{"formula": "Mg3HfPt2", "sg": "Pmc21", "xc": "DFT-r2SCAN", "reflectivity at 450 nm [%]": 55, "reflectivity at 550 nm [%]": 59, "reflectivity at 633 nm [%]": 62, "reflectivity at 650 nm [%]": 63}